Computed values

At the WC level, a (010) slab of diyttrium triselenide (Y$_{2}$Se$_{3}$) (C2/c) (6.0 Å film) shows a calculated smallest direct gap of 2.054 eV. According to DFT (PBEsol), Ni incorporated on the Co sublattice in ScFeCo$_{2}$C (P4/mmm) (1 in 12) has a density of states within about 0.4 eV of the Fermi level of 0.664 states/eV per atom, a spin polarisation near the Fermi level of -22.68 %, a net spin moment of the cell of 4.975 μB and a largest spin moment on one atom of 0.471 μB. According to DFT (r2SCAN), Co incorporated on the Fe sublattice in FeNi$_{5}$P (P4/mmm) (1 in 4) has a density of states within about 0.4 eV of the Fermi level of 0.518 states/eV per atom, a spin polarisation near the Fermi level of -31.13 %, a net spin moment of the cell of 18.24 μB and a largest spin moment on one atom of 3.410 μB. At the PET-MAD-S 1.6 (machine-learned potential) level, Ga incorporated on the Zn sublattice (site 1 of 2) in La$_{5}$Zn$_{3}$ (P4/mmm) (1 in 12) shows a substitution energy of -0.70 eV. According to DFT (PBEsol), a (010) slab of Sr$_{2}$Ag (C2/m) (8.6 Å film) has a mean distance to the nearest neighbour of 3.077 Å, a distance between the film's outermost nuclei of 6.607 Å and a shortest distance between two atoms of 2.852 Å. According to r2SCAN50, K2Ag2ZrS4 (C222) has a calculated band gap of 5.43 eV. According to rigid-ion Morse (force field), Ni$_{4}$SnSiO$_{8}$ (F-43m) has a shear modulus (Hill average) of 60.37 GPa, a Young's modulus (Hill average) of 160.9 GPa, a highest zone-centre vibration of the computed cell of 917.5 cm⁻¹, an energy of mixing from Ni2SiO4 and Ni2SnO4 in the Fd-3m structure of 32.22 meV/atom, a Poisson's ratio (Hill average) of 0.333 and a longitudinal speed of sound in a polycrystal of 6.483 km/s. At the AM05 level, Ir$_{4}$P$_{5}$N$_{3}$ (P1) (remark: doubtful: the gap is so narrow that the bands may be inverted) shows a hole mass (harmonic mean over directions) of 0.274 m_e. According to DFT (r2SCAN), Hf$_{5}$Sn$_{4}$ (P6$_{3}$/mcm) has a lattice constant a of 8.725 Å and a lattice constant c of 5.890 Å. At the MACE-MPA-0 (machine-learned potential) level, the (010) surface of VTaO4 (P21/c) (7.0 Å film) shows a surface energy of 1.09 J/m². According to DD-RSH-CAM, a neutral Fe vacancy in FeAlF6 (P-31c) (48-atom cell) has a calculated gap between filled and empty levels of 5.401 eV, a net spin moment of the cell of 28 μB and a largest spin moment on one atom of 4.513 μB. According to evGW0@r2SCAN, a (001) slab of Rb$_{2}$Te$_{5}$ (C2/m) (5.1 Å film) has a calculated band gap of 2.42 eV. At the BEEF-vdW level, Au incorporated on the Pd sublattice (next to 2 Cr, 8 Pd and 2 Zn) in CrPd$_{6}$Zn (Pmmm) (1 in 24) (remark: doubtful: it includes the strain energy of another functional's geometry) shows a substitution energy of 0.06 eV. According to DFT (r2SCAN), a (100) slab of PbSn$_{4}$Se$_{5}$ (C2/m) (12.2 Å film) (remark: doubtful: the cells may differ in a second way, such as a distortion that only some of them made, so their differences needn't come from the stated change) has a surface energy of 0.17 J/m². At the HSE12s level, neutral interstitial O in Pb$_{2}$SnS$_{2}$Se (Pm) (24-atom cell) shows a calculated widest gap near the Fermi level of 0.824 eV and a calculated gap between filled and empty levels of 0.824 eV. According to DFT (PBEsol), the (100) surface of SrPdAgAs2 (P4/nmm) (4.4 Å film) has a calculated band gap of 0.00 eV.